formula, space group, theory, result
Ag2HgSiSe4, I-42m, HSE, calculated electronic band gap 0.93 eV
Al3 Ni2 Y2, "C2/m, #12", r²SCAN, NN Ni–Al separation 2.44 Å; NN Y–Ni separation 2.84 Å
In4 La1, "Imma, #74", r²SCAN, 5d orbital population per La atom (occupied states) 2.4; mean energy of the filled lanthanum 5d states measured from the Fermi level -2.19 eV; 4f orbital population per La atom (occupied states) 0.1; mean energy of the filled lanthanum 4f states measured from the Fermi level -1.18 eV; 5s orbital population per In atom (occupied states) 1.1; mean energy of the filled indium 5s states measured from the Fermi level -5.26 eV
SrLa4Y3Te8, R-3m, r2SCAN+rVV10, average QTAIM charge of Sr 1.37 e; average QTAIM charge of La 1.46 e; average QTAIM charge of Y 1.69 e; average QTAIM charge of Te -1.53 e
Al3 Ga4, "P63/m, #176", r²SCAN, real part of the dielectric function at 633 nm -45; imaginary dielectric function ε2(633 nm) 27
N2 Np1 Rb1, "C2/m, #12", HSE, calculated minimum direct band gap 2.11 eV
C16H16ClNO2S, "P-1, #2", r2SCAN+rVV10, valence-band separation Ev1 − Ev2 0.01 eV
Cl6 Na1 Tl2 V1, "C2/m, #12", r2SCAN+U+rVV10, E_above_hull 19 meV atom⁻¹; D_calc 4.29 g/cm3; DFT+SOC formation energy -1.451 eV/atom